Calculated properties

An O atom (bonded to 2 In and 1 Zn; 3.60 Å from the defect) at interstitial H (charge +1; as a hydroxyl; nearest metals In at 2.8 Å, In at 2.8 Å, Ga at 2.8 Å, In at 2.9 Å and Ga at 2.9 Å) in low-density a-InGaZnO4 model with ρ = 4.75 g·cm⁻³ was studied in r2SCAN meta-GGA (remark: not checked against measurements; a learned potential made the glass; without the cell's charged background, about 0.2 eV higher per unit of positive charge; with the core hole its sign may differ), where its initial-state ΔBE(O 1s) vs. the O mean in the defect-free film equals 0.00 eV and its initial-state oxygen 1s core-electron binding energy minus that of the same atom without the defect equals 0.33 eV.
Within r2SCAN meta-GGA, an O atom (bonded to 3 Ga; 3.43 Å from the defect) at interstitial H (charge -1; as a hydroxyl; nearest metals Ga at 2.4 Å, Ga at 2.4 Å, Ga at 2.5 Å, Ga at 2.8 Å and Ga at 3.2 Å) in amorphous Ga2O3 (remark: not checked against measurements; a learned potential made the glass; metals trap two of the electrons, and in HSE06 such forms are almost never as stable as charge +1; includes a lasting rearrangement of the glass; without the cell's charged background, about 0.2 eV higher per unit of positive charge; with the core hole its sign may differ) is found to have an initial-state ΔBE(O 1s) vs. the O mean in the defect-free film of -0.72 eV and an initial-state oxygen 1s core-electron binding energy minus that of the same atom without the defect of -0.09 eV.
Within r2SCAN meta-GGA, an O atom (bonded to 2 In and 1 Ga; 3.23 Å from the defect) at an O vacancy holding one H (charge +1; as H on metal; the missing O was bonded to 2 In and 1 Ga; nearest metals Ga at 1.7 Å, In at 2.2 Å, In at 2.3 Å, Zn at 2.7 Å and Zn at 3.5 Å) in amorphous InGaZnO_x (In/Ga/Zn molar ratio 4/2/3) (remark: not checked against measurements; a learned potential made the glass; without the cell's charged background, about 0.2 eV higher per unit of positive charge; with the core hole its sign may differ) is found to have an initial-state ΔBE(O 1s) vs. the O mean in the defect-free film of -0.06 eV and an initial-state oxygen 1s core-electron binding energy minus that of the same atom without the defect of 0.29 eV.
An O atom (bonded to 2 In and 1 Ga; to 3 In and 1 Ga without the defect; 2.35 Å from the defect) at an O vacancy (charge +2; the missing O was bonded to 3 In and 1 Ga; nearest metals Ga at 2.0 Å, In at 2.3 Å, In at 2.5 Å, In at 2.7 Å and In at 3.3 Å) in non-crystalline In-Ga oxide of metal composition In:Ga = 1:1 was studied in r2SCAN meta-GGA (remark: not checked against measurements; a learned potential made the glass; without the cell's charged background, about 0.2 eV higher per unit of positive charge; with the core hole its sign may differ), where its initial-state ΔBE(O 1s) vs. the O mean in the defect-free film equals -0.38 eV and its initial-state oxygen 1s core-electron binding energy minus that of the same atom without the defect equals -0.19 eV.